Simulation summary

At the PBE level, substitutional S on the Cl site (S_Cl) in hydrophilite (CaCl2) (6.25% S) shows a total spin magnetic moment of the cell of 1 Bohr magnetons and a largest single-site spin moment (m_max) of 0.900 Bohr magnetons.
At the optB88-vdW level, substitutional Au on the Pd site (Au_Pd) in magnesium palladium oxide (Mg2Pd3O8) (P63mc, no. 186) (1 in 6) (remark: doubtful: the moment doesn't fit the electron count, so bands are partly filled on this k-mesh) shows a total spin magnetic moment of the cell of 0.878 Bohr magnetons and a largest single-site spin moment (m_max) of 0.267 Bohr magnetons.
According to PBEsol, La substituting for Hf in MgHfTiO5 (C2/m) (1 in 6) has a total spin magnetic moment of the cell of 1 Bohr magnetons and a largest single-site spin moment (m_max) of 0.400 Bohr magnetons.
At the PBE+D3(BJ)+U level, a neutral Cd-site vacancy (V_Cd) (site 2 of 2) in ordered Cd0.25Zn0.75O (Cm, no. 8) (32-atom cell) shows a total spin magnetic moment of the cell of 1.968 Bohr magnetons and a largest single-site spin moment (m_max) of 0.370 Bohr magnetons.
At the PBEsol level, a neutral Ti antisite on the Sr site (Ti_Sr) in cubic TiSrO3 (40-atom cell) shows a total spin magnetic moment of the cell of 1.994 Bohr magnetons and a largest single-site spin moment (m_max) of 1.293 Bohr magnetons.
According to PBE, a neutral Mg-on-Ti antisite in Mg2TiGeO6 (R3) (40-atom cell) has a total spin magnetic moment of the cell of 2 Bohr magnetons and a largest single-site spin moment (m_max) of 0.185 Bohr magnetons.
According to PBE, a neutral In-site vacancy (V_In) in indium gallium zinc oxide (InGaZnO4) (R3m, no. 160) (28-atom cell) has a total spin magnetic moment of the cell of 3.001 Bohr magnetons and a largest single-site spin moment (m_max) of 0.422 Bohr magnetons.
According to PBE, substitutional La on the Ca site (La_Ca) in calcium germanide (Ca2Ge) (I4/mmm, no. 139) (under +1.5% of biaxial strain in the (001) plane, 1 in 16) (remark: doubtful: the moment doesn't fit the electron count, so bands are partly filled on this k-mesh) has a total spin magnetic moment of the cell of 0.778 Bohr magnetons and a largest single-site spin moment (m_max) of 0.016 Bohr magnetons.
According to LDA, substitutional P on the O site (P_O) in AlOCl (Pmmn, no. 59) (1 in 8) has a total spin magnetic moment of the cell of 1 Bohr magnetons and a largest single-site spin moment (m_max) of 0.562 Bohr magnetons.
At the LDA level, a neutral Si-site vacancy (V_Si) in Ge5Si (Cm, no. 8) (30-atom cell) shows a total spin magnetic moment of the cell of 0.000 Bohr magnetons and a largest single-site spin moment (m_max) of 0.000 Bohr magnetons.
According to PBE, substitutional Ge on the N site (Ge_N) (site 6 of 6) in indium gallium aluminum nitride (In2GaAl3N6) (P3m1, no. 156) (1 in 18) has a total spin magnetic moment of the cell of 1 Bohr magnetons and a largest single-site spin moment (m_max) of 0.202 Bohr magnetons.
According to rev-vdW-DF2+U, substitutional F on the O site (F_O) (site 5 of 6) in ordered Hf0.25Ti0.75O2 (Amm2, no. 38) (12.5% F) has a total spin magnetic moment of the cell of 1 Bohr magnetons and a largest single-site spin moment (m_max) of 0.456 Bohr magnetons.
At the PBEsol level, a neutral Na-site vacancy (V_Na) (11-fold site) in Na6PBi (P-6m2, no. 187) (24-atom cell) (remark: doubtful) shows a total spin magnetic moment of the cell of 0.187 Bohr magnetons and a largest single-site spin moment (m_max) of 0.019 Bohr magnetons.
At the r2SCAN level, a neutral Zr vacancy (6-fold site) in Zr3Hf3N8 (Imm2) (28-atom cell) (remark: doubtful) shows a total spin magnetic moment of the cell of 3.989 Bohr magnetons.
According to r2SCAN+D3(BJ)-ATM, a neutral Li antisite on the Nb site (Li_Nb) in potassium lithium niobium oxide (KLi4NbO5) (P-1, no. 2) (44-atom cell) has a total spin magnetic moment of the cell of 4 Bohr magnetons and a largest single-site spin moment (m_max) of 0.743 Bohr magnetons.
At the TPSS level, a neutral Si-site vacancy (V_Si) (site 1 of 2) in ordered Ge0.25Si0.75O2 (P2/m, no. 10) (48-atom cell) (remark: doubtful: the moment doesn't fit the electron count, so bands are partly filled on this k-mesh) shows a total spin magnetic moment of the cell of 3.317 Bohr magnetons and a largest single-site spin moment (m_max) of 0.390 Bohr magnetons.
At the PBE+D3 level, a neutral In-site vacancy (V_In) in ordered In0.5Ga0.5Se (R3m, no. 160) (28-atom cell) (remark: doubtful: the moment doesn't fit the electron count, so bands are partly filled on this k-mesh) shows a total spin magnetic moment of the cell of 0.551 Bohr magnetons and a largest single-site spin moment (m_max) of 0.147 Bohr magnetons.
At the PBEsol level, substitutional C on the N site (C_N) (site 4 of 8) in ordered Ge1.5Si1.5N4 (Pm, no. 6) (1 in 16) shows a total spin magnetic moment of the cell of 1 Bohr magnetons and a largest single-site spin moment (m_max) of 0.411 Bohr magnetons.
At the r2SCAN level, substitutional Sb on the Se site (Sb_Se) (site 7 of 7) in MoW3SSe7 (P3m1, no. 156) (1 in 28) (remark: doubtful: the moment doesn't fit the electron count, so bands are partly filled on this k-mesh) shows a total spin magnetic moment of the cell of 0.861 Bohr magnetons and a largest single-site spin moment (m_max) of 0.117 Bohr magnetons.
At the RPBE level, substitutional Ti on the Nb site (Ti_Nb) in double perovskite NbScBa2O6 (25% Ti) (remark: doubtful: the k-mesh, or the interpolation on it, may be too coarse) shows a total spin magnetic moment of the cell of 0.019 Bohr magnetons and a largest single-site spin moment (m_max) of 0.002 Bohr magnetons.
According to vdW-DF, a neutral O-site vacancy (V_O) in tungsten oxide (WO3) (Pm-3m, no. 221) (32-atom cell) (remark: doubtful: the moment doesn't fit the electron count, so bands are partly filled on this k-mesh) has a total spin magnetic moment of the cell of 0.664 Bohr magnetons and a largest single-site spin moment (m_max) of 0.134 Bohr magnetons.
According to PBEsol, substitutional Zn on the Li site (Zn_Li) in lithium iron cobalt oxide (Li2FeCoO4) (R-3m, no. 166) (1 in 8) has a total spin magnetic moment of the cell of 7 Bohr magnetons and a largest single-site spin moment (m_max) of 3.491 Bohr magnetons.
At the rev-vdW-DF2 level, a neutral As-on-Ga antisite (site 2 of 2) in GaAlAs2 (R3m) (32-atom cell) shows a total spin magnetic moment of the cell of 0.001 Bohr magnetons and a largest single-site spin moment (m_max) of 0.000 Bohr magnetons.
According to PBEsol, Sr substituting for K in KCoO2 (Cmme) (1 in 8) (remark: doubtful) has a total spin magnetic moment of the cell of 0.159 Bohr magnetons and a largest single-site spin moment (m_max) of 2.510 Bohr magnetons.